Crystal	Space group	System	Functional	Remark	Result
gas-phase reaction Sc(OEt)3 → ScH(OEt)2 + MeCHO	-	-	transition-state theory on r²SCAN-D4//PBE0-D3(BJ)	not checked against measurements; the saddle lies below the separated products	log10 k∞ (s⁻¹) at 200 °C -9.5; log10 k∞ (s⁻¹) at 300 °C -4.6; log10 k∞ (s⁻¹) at 400 °C -1.2
Mo	Im-3m	in tension along [221], other stresses relaxed	r2SCAN	-	elastic strain energy per atom under a tensile strain of 1% 1.3 meV atom⁻¹; elastic strain energy per atom under a tensile strain of 2.5% 8.1 meV atom⁻¹; elastic strain energy per atom under a tensile strain of 5% 31.1 meV atom⁻¹; elastic strain energy per atom under a tensile strain of 7.5% 66.1 meV atom⁻¹; elastic strain energy per atom under a tensile strain of 10% 110.6 meV atom⁻¹; elastic strain energy per atom under a tensile strain of 12.5% 161.5 meV atom⁻¹
isolated neutral Co–Nb atom pair	-	lowest electronic state found, relative to the separate atoms	scalar-relativistic ωB97M-V	not checked against measurements	interaction energy at a separation of 1.2 Å 33.28 eV; interaction energy at a separation of 1.3 Å 18.38 eV; interaction energy at a separation of 1.4 Å 9.521 eV; interaction energy at a separation of 1.5 Å 4.465 eV; interaction energy at a separation of 1.6 Å 1.713 eV; interaction energy at a separation of 1.8 Å -0.286 eV
α-quartz SiO2	P3221	C on O's site next to Ga on Si's site, charge -1, spin 1, about C1 symmetry, nucleus: O with 2 Si at 1.61 to 1.62 Å, 3.1 Å from the atom with the most spin	HSE06	-	p-projected spin magnetization within the atom's PAW sphere 0.011 electrons
the aqueous equilibrium [VO2F2]⁻ + HF + H2O ⇌ [VOF3(OH)(H2O)]⁻	-	-	PBE0-D3(BJ)/SMD//B3LYP-D4 with no outer waters	not checked against measurements, and ωB97M-V/SMD's mean absolute error on binding constants is 8.1 log units	base-10 logarithm of the equilibrium constant at 25 °C -2.5
bare RuAl(110)	-	surface Al atom (bonded to 6 Ru and 4 Al, and to 2 C and Ru of the adsorbate; 0.1 Å below the adsorbate-free surface's top heavy atom) beside reacted tricarbonyl(2,3-dimethylbutadiene)ruthenium (split into C8H10O2Ru (on Al and Ru) and CO (on Ru)), coverage 1.00 per nm²	RPBE ΔSCF on r²SCAN+rVV10 geometries	its lab check passed, but had no case like this; other products may be lower	binding energy offset of the aluminum 2p3/2 photoemission peak from the substrate's own peak 0.61 eV
a-InGaZnO4 obtained at a quenching rate of 270 K ps⁻¹	-	Ga atom (bonded to 4 O; 3.67 Å from the defect) at an O vacancy (charge 0; the missing O was bonded to 3 In and 1 Ga; nearest metals In at 1.5 Å, In at 2.1 Å, In at 2.4 Å, Ga at 2.8 Å and In at 3.7 Å)	r2SCAN	such values missed their lab check; a learned potential made the glass	⁷¹Ga quadrupolar coupling constant C_Q -10.1 MHz; electric field gradient asymmetry parameter 0.78
Si–Si bond scission by aqueous HF2⁻ in Si(GeH3)2(OH)-SiH3 (SiGe cluster model)	-	3 further explicit waters, etchant at 1 mol/L, associative path	LC-ωPBE-D3(BJ)/SMD//B3LYP-D4	this method missed its lab check	Gibbs free energy barrier at 25 °C (largest rise from the reactants or any preceding minimum) 96.7 kJ/mol; log10 of the pseudo-first-order Eyring rate constant per bond in s⁻¹ at 25 °C and 1 mol/L etchant -4.2
decomposition of adsorbed CHCN to adsorbed CH and adsorbed CN on the Cu(111) surface	-	-	optB88-vdW//rev-vdW-DF2	the same calculation in rev-vdW-DF2 missed its lab check	E_a from the adsorbed reactant 1.49 eV
gas-phase reaction [In(CF3)3]2 → 2 In(CF3)3	-	-	ωB97M-V//PBE0-D3(BJ)	the dimer is a loose pair	dissociation enthalpy at 298 K 83.7 kJ/mol; Gibbs free energy change of the reaction at 298 K and 1 bar 12 kJ/mol; Gibbs free energy change of the reaction at 500 K and 1 bar -39 kJ/mol; Gibbs free energy change of the reaction at 700 K and 1 bar -90 kJ/mol
anatase TiO2	I4_1/amd	titanium-site iron, charge -2, spin 2, about D2d symmetry, nucleus: Fe with 6 O at 2.04 to 2.11 Å, part of the defect and with the most spin	r²SCAN on HSE06 geometries	-	N↑ − N↓ in the atom's Voronoi cell 3.909 electrons
amorphous ZrSiO4	-	one He atom	PBE0-D3(BJ) on r²SCAN+rVV10 geometries	not checked against measurements; a learned potential made the glass	E_sol (most stable site, vs. free gas, < 0 if bound, median of 5 cells) 0.00 eV
bare (0001) surface of α-Al2O3	-	etch step (*F)2(*O)3AlF → the surface without it + AlF3(g) (AlF3 leaving; once the site has reacted with 3 HF), 1.37 nm² cell	RPBE//r²SCAN+rVV10	not checked against measurements; it's only for a move to another site; other bonds change too; the saddle may be that of another motion	E_TS − E_products(ads) 2.42 eV; maximum energy climb along the path through desorption, from any state to a later one 4.67 eV
adsorbed cyclo[C(CHCH2)CHCHCHCH] on the Ru/Si-terminated CsCl-type RuSi(110) surface	-	-	RPBE//rev-vdW-DF2	the same calculation in rev-vdW-DF2 missed its lab check	formation energy referenced to gas-phase CH4 and H2 9.43 eV
clean (001) face of HfO2 in the monoclinic phase	-	W atom (in F5W; bonded to 5 F, and to O of the surface) of reacted WF6 (split into F5OW (with O from the slab, on Hf) and F (on Hf)), coverage 0.95 per nm²	PBEsol ΔSCF on r²SCAN+rVV10 geometries	its lab check passed, but had no case like this; the surface is metastable, as it has a lower form; its calibration, in a metal, may not carry over; other products may be lower; less sure, as electrons probably drifted into a level that the hole pulls down; functionals disagree widely; less sure for a transition metal in a compound	W 4f7/2 binding energy (referenced to the vacuum level of the adsorbate-free surface, calibrated to one measured line) 42.22 eV
wurtzite GaN	-	gallium-site vanadium	DD-RSH-CAM	this method missed its lab check on levels	PL FWHM (300 K, electron capture, initial charge +1) 0.64 eV
Al substituting for Sc at the coincidence interface of Al3Sc(111) with Ta-terminated WC-type TaN(0001)	-	most stable site, one antisite atom per 0.87 nm², matched at 1:4 surface cells, rotated by 0°, TaN strained by -1.6% and -1.6%	r2SCAN	an idealized interface, with no sites tried inside the TaN	minimum Al-Ta distance from the antisite atom 2.85 Å; nearest-neighbour Al-Al distance of the antisite atom 2.86 Å; minimum Al-N distance from the antisite atom 3.79 Å; volume of the Voronoi cell centred on the Al antisite atom 16.8 Å^3
bare (100) face of TiN	-	surface Ti atom (bonded to 5 N, and to N of the adsorbate; 0.1 Å below the adsorbate-free surface's top heavy atom) beside intact adsorbed NMe3, coverage 0.86 per nm²	PBEsol ΔSCF on r²SCAN+rVV10 geometries	its lab check passed, but had no case like this; its calibration, in a metal, may not carry over	Ti 2p3/2 XPS peak position on a Fermi-referenced binding-energy scale calibrated with one measured line 454.90 eV
restructured a-Si3N4 with NH2 and NH	-	one impact of a neutral 15 eV Ar atom, incident along the normal, aimed at a point 0.1 Å from the middle of the widest gap between the top atoms, on a line that passes 1.87 Å from H 2.1 Å below the top and 0.54 Å from N 3.1 Å below the top, slab at 0 K	r²SCAN molecular dynamics	not checked against measurements; one trajectory, not a mean; a learned potential made the glass	number of ruptured substrate bonds in the final configuration 0.00
amorphous multicomponent oxide with In, Ga and Zn cations in a mole ratio of 2:1:1	-	O atom (neighbours In at 2.01 Å (which has 4 O), In at 2.09 Å (5 O), In at 2.12 Å (5 O)), defect-free, quenched sample 1, 1 eV broadening, energy scale calibrated to ZnO's measured peak	r²SCAN with a full core hole	not checked against measurements; a learned potential made the glass	O K-edge absorption cross section at the 1st of 2 peaks 0.88 Mb; peak absorption cross section at the oxygen K edge (2nd peak out of 2) 0.84 Mb
2H-WSe2	P63/mmc	P on Se's site	HSE06	not checked against measurements	most positive thermodynamically stable charge state 0.00 e; q_min (lowest stable charge state) -1 e
clean (001) face of WO3 in the monoclinic phase	-	-	PBEsol ΔSCF on r²SCAN+rVV10 geometries	its lab check passed, but had no case like this	O 1s binding energy (interior line, about 8 Å deep, referenced to the vacuum level, calibrated to one measured line) 536.98 eV
aqueous oxidation of the Si-C bond of SiF3-CH3 (a cluster model of a low-k organosilicate) by HO2⁻	-	3 further explicit waters, etchant at 1 mol/L, multistep oxidation	ωB97M-V/SMD//B3LYP-D4	this method missed its lab check; B3LYP-D4 and ωB97M-V disagree, so the saddle may be misplaced; probably too high, as this functional overestimates saddles with a long O-O bond	in vacuo electronic energy contribution to the free energy of activation at 25 °C 181.6 kJ/mol; continuum solvation contribution to the Gibbs energy of activation at 25 °C -24.5 kJ/mol; ΔZPE term of the free-energy barrier ΔG‡ at 25 °C -15.9 kJ/mol; thermal contribution to the activation enthalpy (excluding zero-point energy) at 25 °C 5.5 kJ/mol; entropic contribution (−TΔS‡) to the Gibbs free energy of activation at 25 °C -12.0 kJ/mol
chlorine-covered (111) surface of silicon	-	reaction SiH3(g) + Cl* → SiH3Cl(g) (abstraction by a radical) at a surface Si atom, 1.15 nm² cell	transition-state theory on rev-vdW-DF2//r²SCAN+rVV10	r2SCAN+rVV10 missed its lab check on barriers; a barrierless path may exist	log10 of the reaction rate per free site (s⁻¹) from the gas phase at 1 Torr and 400 °C 4.6; log10 of the reaction rate per free site (s⁻¹) from the gas phase at 1 Torr and 600 °C 4.6; log10 of the reaction rate per free site (s⁻¹) from the gas phase at 1 Torr and 800 °C 4.6; log10 of the reaction rate per free site (s⁻¹) from the gas phase at 1 Torr and 1000 °C 4.6